Calculated properties

Formula  Symmetry  System  Method  Result
ordered RuGe₀.₂₅Si₀.₇₅  R3, no. 146  +0.75% uniaxial strain along [0001]  GGA-PBE  unit cell dimension a 6.712 Å; c-axis lattice parameter 8.411 Å; density 8.519 g/cm^3; mean nearest-neighbour distance 2.412 Å; minimum first-shell distance around Si 2.400 Å; longest Si–X distance (X = first-shell neighbor) 3.023 Å
TaNbN2  Imm2  +3% uniaxial strain along [001]  GGA-PBE  unit cell dimension a 2.930 Å; lattice parameter b 5.754 Å; c-axis lattice parameter 5.267 Å; density 11.29 g/cm^3; mean nearest-neighbour distance 2.234 Å; minimum first-shell distance around Nb 2.236 Å